Calculated properties

r²SCAN+rVV10 run on AuBa (P6₃/mmc, #194) finished: E_form = -0.64 eV atom⁻¹
rMS-RPBEl run on AlAsIn₄Sb₄ (R3m, #160) (remark: doubtful: it includes the strain energy of another functional's geometry) finished: E_form = -0.12 eV atom⁻¹
HSE06 run on Cd₂Cs₂Po₂S (C2/m, #12) finished: E_form = -0.87 eV atom⁻¹
MACE-MPA-0 (machine-learned potential) run on NbO₄Pb₂ (I4/mmm, #139) finished: E_form = -1.79 eV atom⁻¹
HSE06 run on GeSi₃WZr (P4mm, #99) finished: E_form = -0.28 eV atom⁻¹
r²SCAN run on Ga₂GeN₄Zn (Pmm2, #25) finished: E_form = -0.43 eV atom⁻¹
PET-OMat-S (machine-learned potential) run on ZrTiZn4 (F-43m) finished: E_form = -0.26 eV atom⁻¹
r²SCAN run on Cd2SnS4 (I-42m) finished: E_form = -0.66 eV atom⁻¹
r²SCAN run on Ni₂Ti (Fd3̄m, #227) finished: E_form = -0.35 eV atom⁻¹
optB86b-vdW run on F₅KLiORbTi (Imm2, #44) (remark: doubtful: it includes the strain energy of another functional's geometry) finished: E_form = -3.22 eV atom⁻¹
HSE06 run on NbTaW₆ (Cmmm, #65) (remark: doubtful: it includes the strain energy of another functional's geometry) finished: E_form = -0.08 eV atom⁻¹
PBEsol run on BrCa₂P (R3̄m, #166) finished: E_form = -1.64 eV atom⁻¹
PBEsol run on CNbZr (P3m1, #156) finished: E_form = -0.57 eV atom⁻¹
PET-OMat-S (machine-learned potential) run on Ba₃Na₃P₂Sb (P6̄2m, #189) finished: E_form = -0.79 eV atom⁻¹
PBEsol run on Na₄SSe (P4/mmm, #123), 1 + 1 superlattice finished: E_form = -1.05 eV atom⁻¹
rev-vdW-DF2 run on CdGeLi₂S₂Se₂ (P1, #1) (remark: doubtful: it includes the strain energy of another functional's geometry) finished: E_form = -0.84 eV atom⁻¹
optB88-vdW run on Hf₃Se₄Te₂ (P3m1, #156) finished: E_form = -1.19 eV atom⁻¹
r²SCAN run on Rh₅W₃ (Amm2, #38) finished: E_form = -0.19 eV atom⁻¹
r²SCAN run on Mo₂Te₆Ti (R3̄, #148) (remark: doubtful: it includes the strain energy of another functional's geometry) finished: E_form = -0.34 eV atom⁻¹
PET-OMAD-S (machine-learned potential) run on SeTe₃Zn₄ (I4̄2m, #121) finished: E_form = -0.46 eV atom⁻¹
r²SCAN+D3(BJ) run on Hf2VPt (Fm-3m) finished: E_form = -0.51 eV atom⁻¹
BLYP run on Ti6Al3C2N (Cm) (remark: doubtful: it includes the strain energy of another functional's geometry) finished: E_form = -0.93 eV atom⁻¹
HSE06 run on S₂Se₄Sn₂Zr (C2/m, #12) (remark: doubtful: it includes the strain energy of another functional's geometry) finished: E_form = -0.74 eV atom⁻¹
LDA run on Br₆Cs₂KMo (Fm3̄m, #225) (remark: doubtful: it includes the strain energy of another functional's geometry) finished: E_form = -1.51 eV atom⁻¹